First-principles data

- NaYbCO₃F₂ [Pnma]: HSE06 theoretical VBM–CBM gap 4.2 eV
- BiScNpO6 [P-31c]: r²SCAN theoretical VBM–CBM gap 1.9 eV
- C₆H₁₂Cl₂MnN₄O₂ [P2₁/c]: HSE06 theoretical VBM–CBM gap 5.0 eV
- Ga₂AgTe₃I [Cm]: HSE06 theoretical VBM–CBM gap 1.3 eV
- Ca2YBiO6 [R3]: HSE06 theoretical VBM–CBM gap 3.8 eV
- Sc2Se3 [R-3m]: HSE06 theoretical VBM–CBM gap 2.0 eV; vs observed: Sc2Se3 (Fddd): band gap 2.13 eV
- PdCs₆Sb₂ [R3̄m]: HSE06 theoretical VBM–CBM gap 0.4 eV
- BeHg₃Se₄ [I4̄2m]: HSE06 theoretical VBM–CBM gap 0.8 eV
- Lu₅CsSe₈ [C2/m]: HSE06 theoretical VBM–CBM gap 2.4 eV
- HgTeI [C2/m]: r2SCAN+rVV10 theoretical VBM–CBM gap 0.9 eV
- Zn₂MgS₃ [Cmc2₁]: GW (G0W0 from r2SCAN) theoretical VBM–CBM gap 4.3 eV
- InMnNaCl₄ [P2₁/m]: r2SCAN+U+rVV10 theoretical VBM–CBM gap 3.6 eV
- Ca3Ga2 [Immm]: r²SCAN theoretical VBM–CBM gap 0.0 eV
- Zr₂Ag₃F₁₄ [P1̄]: r²SCAN theoretical VBM–CBM gap 1.0 eV
- VCd₃Cl₈ [R3̄m]: HSE06 theoretical VBM–CBM gap 3.1 eV
- SnRbS₄ [P2₁/c]: HSE06 theoretical VBM–CBM gap 2.4 eV; vs observed: SnRbS4 (β): band gap 2.14 eV (orthorhombic)
- La₄O₈PCl [Pmn2₁]: HSE06 theoretical VBM–CBM gap 6.0 eV
- Y2PtZn3 [Pmm2]: r²SCAN theoretical VBM–CBM gap 0.0 eV
- Pd₃Ca₂O₈ [R3̄m]: HSE06 theoretical VBM–CBM gap 2.8 eV
- Sr₃In₂P₄O₁₆ [P2₁/c]: HSE06 theoretical VBM–CBM gap 5.9 eV
- NpPb₂SrO₈ [Cmmm]: HSE06 theoretical VBM–CBM gap 2.1 eV
- AlNa₃Te₃ [P2₁/c]: HSE06 theoretical VBM–CBM gap 2.9 eV
- ZnLi₂GeS₄ [Pc]: HSE06 theoretical VBM–CBM gap 3.9 eV; vs observed: band gap 3.49 eV (β, monoclinic)
- Nb₄BiSe₈ [Imm2]: HSE06 theoretical VBM–CBM gap 0.0 eV
- CrTi₄C₅ [R3̄m]: r²SCAN theoretical VBM–CBM gap 0.0 eV
- SnGa₂MgN₄ [I4̄2m]: HSE06 theoretical VBM–CBM gap 2.4 eV
- LaAgSe2 [P-421m]: HSE06 theoretical VBM–CBM gap 1.9 eV
- NbLiCsF₆ [P312]: r²SCAN theoretical VBM–CBM gap 0.9 eV
- Mn3GeO6 [R3]: HSE06 theoretical VBM–CBM gap 2.1 eV
- Pb₂Zn₃P₂O₁₄Te₂ [P2₁/c]: HSE06 theoretical VBM–CBM gap 4.2 eV
- In₂Au₈Y [C2/m]: r²SCAN theoretical VBM–CBM gap 0.0 eV
- Mo₃Ba₆O₁₄ [P3]: HSE06 theoretical VBM–CBM gap 1.4 eV